Experiment gives PbS (Fm-3m) a formation enthalpy of -100.4 kJ/mol (298 K). Calculations on PbS (space group I4/mmm) with GGA-PBEsol yield a heat of formation of -0.57 eV/atom.
With PET-OMat-S (machine-learned potential), we obtain for UCo4Pb (space group F-43m) a heat of formation of 0.04 eV/atom.
Calculations on Cu2CdSiSe4 (space group I-42m) with rSCAN yield a heat of formation of -0.47 eV/atom.
Calculations on ordered Zr1.5Ti0.5TaGe2 (space group Amm2) with TM (remark: doubtful: it includes the strain energy of another functional's geometry) yield a heat of formation of -0.82 eV/atom.
Calculations on ordered Sr0.5Ca0.5Se2 (space group Imma) with BEEF-vdW (remark: doubtful: it includes the strain energy of another functional's geometry) yield a heat of formation of -1.25 eV/atom.
Measurements on Sb2S3 (Pnma) find a formation enthalpy of -141.8 kJ/mol, or -0.2939 eV/atom (298 K). With r²SCAN+D4, we obtain for Sb2S3 (space group P21/m) a heat of formation of -0.31 eV/atom.
With RPA@r²SCAN, we obtain for ZnTiF6 (space group R-3) a heat of formation of -3.12 eV/atom.
With mBEEF, we obtain for Y3MnAl3SiGe (space group P-6) (magnetic ordering: ferromagnetic) (remark: doubtful: it includes the strain energy of another functional's geometry) a heat of formation of -0.65 eV/atom.
With MACE-MPA-0 (machine-learned potential), we obtain for Fe8GaN4 (space group I4/m) a heat of formation of -0.03 eV/atom.
With SevenNet-0 (machine-learned potential), we obtain for K3Tl2AuO2Te (space group P-4m2) a heat of formation of -0.86 eV/atom.
Calculations on Sr2Ir (space group C2/m) with r²SCAN yield a heat of formation of -0.18 eV/atom.
With r²SCAN, we obtain for Zr2NbGe2 (space group P4/mbm) a heat of formation of -0.84 eV/atom.
With DFT-LDA, we obtain for Nb2Au4Cd3 (space group P-3m1) (remark: doubtful: it includes the strain energy of another functional's geometry) a heat of formation of -0.01 eV/atom.
Calculations on SrMg2InGe (space group I4mm) with GGA-PBEsol yield a heat of formation of -0.41 eV/atom.
With GGA-PBEsol, we obtain for In3AlNAs3 (space group P3m1) a heat of formation of -0.05 eV/atom.
Calculations on Sc4Ir3Pd (space group Cmmm) with DFT-LDA (remark: doubtful: it includes the strain energy of another functional's geometry) yield a heat of formation of -1.03 eV/atom.
Experimentally, HfN (Fm-3m) has a formation enthalpy of -88.2 kcal/mol (B1, 298 K). Calculations on rocksalt HfN with r²SCAN yield a heat of formation of -1.99 eV/atom.
With DFT-LDA, we obtain for ordered Sn0.5Si0.5SSe (space group C2/m) (remark: doubtful: it includes the strain energy of another functional's geometry) a heat of formation of -0.47 eV/atom.
Calculations on TiMnRh2 (space group P4/mmm) with GGA-PBEsol (remark: not the ground state) yield a heat of formation of -0.51 eV/atom.
With SCAN+rVV10, we obtain for BiNi2GaO6 (space group R3) (remark: doubtful) a heat of formation of -1.38 eV/atom.
With SOGGA11, we obtain for SnMoSe3Te (space group Pm) (remark: doubtful: it includes the strain energy of another functional's geometry) a heat of formation of -0.15 eV/atom.
Calculations on Fe6AlSi (space group R-3m) with r²SCAN+rVV10 (remark: doubtful: it includes the strain energy of another functional's geometry) yield a heat of formation of -0.18 eV/atom.
Calculations on GaBSi4Sb2 (space group I-4) with WC (remark: doubtful: it includes the strain energy of another functional's geometry) yield a heat of formation of 0.16 eV/atom.
Calculations on VCu3 (space group P63/mmc) with OFR2 (remark: not the ground state) yield a heat of formation of 0.19 eV/atom.